crystal & case & theory & remark & result \\
\hline
H adatom on Mo(110) already carrying 10.7 O atoms/nm² & slab cell with a surface area of 1.12 nm² & r2SCAN+rVV10//rev-vdW-DF2 & the same calculation in rev-vdW-DF2 missed its lab check on clean surfaces; the layer rearranges into a lower form than its reference; the layer has a lower arrangement that the search missed & formation energy (against H2(g)) -0.56 eV; change in adsorption energy from the clean surface (positive if weaker) 0.25 eV \\
O vacancy occupied by a single H atom in amorphous In-Ga-Zn-O (In:Ga:Zn = 4:1:1) & mean over sites, Fermi level at the conduction band minimum, against ½O2 and ½H2 & HSE06 (relaxed in HSE06) & a learned potential made the glass; not checked against measurements; some of its traps are shallow in r2SCAN, and may ionise in a larger cell & formation energy (charge -1) 4.84 eV \\
P2 adsorbed on the Al/Co termination of CoAl(110) & - & rev-vdW-DF2 & this method missed its lab check & formation energy (against PH3(g) and H2(g)) -2.41 eV \\
interstitial Cl in amorphous InGaZnO4 of low density (5.53 g/cm³) & at a site where it rests at charge -1 as a chloride ion, with Cl bonded to In at 2.55 Å, In at 2.71 Å, Fermi level at the conduction band minimum, against ½Cl2 & r2SCAN meta-GGA & a learned potential made the glass; not checked against measurements; one site in one model & formation energy (charge -1) -1.33 eV \\
CH2CHCCHCHCHC adsorbed on Rh(111) & - & rev-vdW-DF2 & this method missed its lab check & formation energy (against CH4(g) and H2(g)) 5.77 eV \\
N_O defect in a-In-Ga-Zn-O with a cation ratio of In:Ga:Zn = 1:4:1 & O site with bonds to Ga (1.83, 1.87 Å) and In (2.25 Å) before defect formation, ε_F at the CBM, μ = ½E(N2) and ½E(O2) & DD-PBE0 & a learned potential made the glass; not checked against measurements, and a related check on crystals missed; one site in one model & formation energy (charge +1) 6.78 eV; formation energy (charge -1) 3.32 eV \\
Ti(N(CH3)2)2(NH) adsorbed on N/Ti-terminated TiN(100) & - & optB88-vdW//rev-vdW-DF2 & the same calculation in rev-vdW-DF2 missed its lab check & formation energy (against Ti(s), CH4(g), NH3(g) and H2(g)) -0.08 eV \\
SiIN(CH3)2(ads) on Si-terminated TiSi2(111), C54 phase & - & r2SCAN+rVV10//rev-vdW-DF2 & the same calculation in rev-vdW-DF2 missed its lab check & formation energy (against CH4(g), NH3(g), SiH4(g), HI(g) and H2(g)) -0.01 eV \\
CCH2OH on Co(0001) & - & rev-vdW-DF2 & this method missed its lab check & formation energy (against CH4(g), H2O(g) and H2(g)) 2.24 eV \\
interstitial H near the interface of amorphous Al2O3 on amorphous SiO2 & 0.3 Å into the amorphous SiO2 from interface 2, bonded to 1 O at charge +1, bonded to 1 Al at charge -1, Fermi level at the VBM of amorphous Al2O3, against H2 molecules & r2SCAN meta-GGA & one site in one model; a lower state of another sort isn't counted; the H stays a proton, with its electrons on the stack's own atoms; not checked against measurements & formation energy (charge 0) 2.30 eV \\
H adatom on Cp-covered Ru(10-15) (2.4 Cp nm⁻²) & slab cell with a surface area of 1.69 nm² & r2SCAN+rVV10//rev-vdW-DF2 & the same calculation in rev-vdW-DF2 missed its lab check on clean surfaces; the search may have missed a lower arrangement of the layer & formation energy (against H2(g)) -0.70 eV \\
Cu(CH3N(CH3)CH2CH(CH2)O) adsorbed on Al-terminated θ-CuAl2(001) & - & r2SCAN+rVV10//rev-vdW-DF2 & the same calculation in rev-vdW-DF2 missed its lab check & formation energy (against Cu(s), CH4(g), H2O(g), NH3(g) and H2(g)) 3.32 eV \\